Computed values

Within DFT-r2SCAN, a CoCu$_{3}$Al(110) slab in I4mm, tetragonal (3.8 Å film) is found to have a net moment of 0.39 μB per atom.
a Co$_{2}$NiAl(100) slab in I$\bar{4}$m2, tetragonal (9.1 Å film) was studied in mBEEF, where its net moment equals 0.83 μB per atom.
ScCr2Te4 in C2/m was studied in TASK, where its net moment equals 1.00 μB per atom.
Within AM05, a Co$_{2}$NiAg(110) slab in P4mm, tetragonal (3.7 Å film) is found to have a net moment of 1.07 μB per atom.
The (010) surface of FeGaGe in Fddd (4.3 Å film) was studied in DFT-PBEsol, where its net moment equals 0.60 μB per atom.
Within DFT-PBEsol, Fe$_{5}$Ga in C2/m, monoclinic is found to have a net moment of 1.81 μB per atom.
Within DFT-PBEsol, a CoNi$_{2}$Sn$_{4}$(110) slab in C2/m, monoclinic (3.8 Å film) (remark: doubtful) is found to have a net moment of 0.29 μB per atom.
KIrF$_{6}$ in R$\bar{3}$m, rhombohedral was studied in DFT-r2SCAN, where its net moment equals 0.25 μB per atom.
Within DFT-r2SCAN, the (100) surface of Sr2CuFeO3S in P4/nmm (3.8 Å film) (remark: doubtful: a reported test of magnetic order or of stability may not show what is said of it) is found to have a net moment of 0.61 μB per atom.
Within DFT-PBEsol, a MnFe$_{2}$Ni$_{2}$(0001) slab in R$\bar{3}$m, rhombohedral (8.0 Å film) is found to have a net moment of 1.83 μB per atom.
A slab cut parallel to the (0001) plane of Gd$_{2}$O$_{3}$ (about 12 Å thick) was studied in HSEsol, where its net moment equals 2.80 μB per atom.
a MnCuGa(11$\bar{2}$0) slab in P$\bar{6}$m2, hexagonal (6.1 Å film) was studied in PBEsol+SOC, where its net moment equals 1.13 μB per atom.
Within optB88-vdW, a PtNi$_{3}$(100) slab in I4/mmm, tetragonal (9.0 Å film) is found to have a net moment of 0.60 μB per atom.
Within DFT-PBEsol, a (001) film of Ti2Co7 (about 12 Å thick, with Cu for the outermost Co) is found to have a net moment of 0.52 μB per atom.
a GdGa$_{2}$(11$\bar{2}$0) slab in P6/mmm, hexagonal (8.4 Å film) was studied in PBEsol+SOC, where its net moment equals 2.41 μB per atom.
Within DFT-PBEsol, PtCoGa in P$\bar{1}$, triclinic is found to have a net moment of 0.36 μB per atom.
Within r2SCAN+rVV10, a NaNiO$_{2}$(010) slab in P2$_{1}$/c, monoclinic (6.0 Å film) is found to have a net moment of 0.25 μB per atom.
Within DFT-PBEsol, CoPt6Ni5 in Cmmm is found to have a net moment of 0.63 μB per atom.
a Rh$_{2}$Co$_{3}$(10$\bar{1}$1) slab in R$\bar{3}$m, rhombohedral (4.5 Å film) was studied in PBEsol+SOC, where its net moment equals 1.43 μB per atom.
The (10-10) surface of CeAgPb in P63mc (8.4 Å film) was studied in DFT-r2SCAN, where its net moment equals 0.33 μB per atom.
Within HISS, a 2D sheet of CoC$_{4}$N$_{2}$H$_{4}$Cl$_{2}$ in Cmmm, orthorhombic (2 layers) is found to have a net moment of 0.23 μB per atom.
Within DFT-PBEsol, the (110) surface of UNi2Sn in Fm-3m (6.8 Å film) is found to have a net moment of 0.36 μB per atom.
RbNpCuS3 in Cmcm was studied in DFT (LDA), where its net moment equals 0.50 μB per atom.
Within DFT-PBEsol, a Mn$_{2}$Fe$_{3}$Pd$_{3}$Ni$_{2}$(110) slab in P4mm, tetragonal (7.6 Å film) (remark: not the ground state) is found to have a net moment of 1.92 μB per atom.
Within mBEEF, a GdTlTe$_{2}$(11$\bar{2}$0) slab in R$\bar{3}$m, rhombohedral (8.8 Å film) is found to have a net moment of 1.75 μB per atom.
Within DFT-HSE06, the (100) surface of Ca2CuFeO3Se in P4/nmm (9.5 Å film) is found to have a net moment of 0.62 μB per atom.
Within DFT-PBEsol, the (010) surface of FeZn2 in Cmcm (13.9 Å film) is found to have a net moment of 0.67 μB per atom.
Within PBEsol+U, USiO4 in I41/a is found to have a net moment of 0.33 μB per atom.
Tl2VCl6 in Fm-3m was studied in SCAN+rVV10, where its net moment equals 0.11 μB per atom.
The (11-20) surface of SrCrF6 in R-3m (3.6 Å film) was studied in PBEsol+SOC, where its net moment equals 0.25 μB per atom.
a NiVO$_{4}$(001) slab in C2/m, monoclinic (6.0 Å film) was studied in r2SCAN+rVV10, where its net moment equals 0.17 μB per atom.
a TiMn$_{2}$O$_{6}$(10$\bar{1}$0) slab in P$\bar{3}$1m, trigonal (16.5 Å film) was studied in DFT-r2SCAN (remark: not the ground state), where its net moment equals 0.67 μB per atom.